First-principles data

Crystal & Space group & System & Method & Remark & Result \\
\hline
Ti3Nb3Al10 & Cmmm & neutral Ti vacancy (next to 8 Al and 4 Ti), 32-atom cell, from the pure elements & r2SCAN meta-GGA & - & energy of formation 1.88 eV \\
W₂SrO₆ (010) surface & C2/m, monoclinic & 13.2 Å thick film & HSE06 hybrid DFT & - & calculated band-gap energy 2.65 eV \\
PtMnSe₄ & P2/m, monoclinic & - & rev-vdW-DF2 & - & formation energy -0.38 eV per atom \\
ordered CdS₀.₅Se₀.₅ (100) surface & Pmmn, orthorhombic & 9.7 Å thick film & r2SCAN+rVV10 & - & vacuum work function 5.14 eV \\
Zr₆HfSc & P-6m2, hexagonal & substitutional molybdenum impurity at the zirconium site (Mo_Zr) (site 1 of 2), sublattice concentration 1/18 & DFT (PBEsol) & - & DOS within ~0.4 eV of E_F 1.062 states/eV per atom \\
Al₃Rh₂Hf₃ & P-62m, hexagonal & neutral interstitial hydrogen (Hᵢ), 24-atom host supercell, chemical potentials taken from the elemental phases & DFT (PBEsol) & - & energy of formation -0.13 eV \\
Zn₂Hg₃Cd₂Te₇ & P1, triclinic & substitutional aluminum impurity at the mercury site (Al_Hg) (site 3 of 3), sublattice concentration 1/6 & r2SCAN meta-GGA & - & lattice constant a 4.553 Å; b-axis lattice constant 10.20 Å; c 11.11 Å; avg. dopant–NN distance (4 neighbors) 2.666 Å; ΔV/V (per-atom volumes) -0.168 % \\
Mg2Au3Ag3 & Immm & (100) surface, 9.6 Å film & optB88-vdW & doubtful: it includes the strain energy of another functional's geometry & surface energy per unit area 0.91 J/m² \\